Computed values

* MgZnSe2 (P-4m2), F_i, chemically ordered alloy: r2SCAN+rVV10 Bader charge of the F atom (defect charge +1) -0.92 e, Bader charge of the F atom (defect charge -1) -0.94 e